Simulation summary

crystal, case, method, remark, change in spin moment of the ferromagnetic slab upon adsorption [μB per molecule]
bare Co(0001), "ordered monolayer of the amine C18H39N (R-NH2 → RNH2*, R = octadecyl), 4.76 molecules per nm², 1 per cell", r²SCAN+rVV10 on rev-vdW-DF2 geometries, not checked against measurements; uncertain by about 0.2 μB, 0.0